First-principles data

wurtzite AlN (P63mc), Hf on Al's site next to a vacancy of N, charge -1, spin 1/2, about C1 symmetry, nucleus: Al with 3 N at 1.92 to 1.95 Å, 2.76 Å from the atom with the most spin | DD-PBE0 on HSE06 geometries | quadrupole coupling constant C_Q(²⁷Al): -8.68 MHz | N↑ − N↓ in the atom's Voronoi cell: 0.052 electrons